Calculated properties

PBEsol predicts that tetragonal ScFeAl2 (110) [P4/mmm] (6.2 Å film) has a surface energy of 1.74 J/m2. HSE06 predicts that hexagonal LaPtPdIn (11-20) [P-6m2] (9.2 Å film) (remark: doubtful: it includes the strain energy of another functional's geometry) has a surface energy of 1.11 J/m2.